PBEsol gives γ-Si3N4 a total-energy difference E − E_P63/m of 76.76 meV per atom.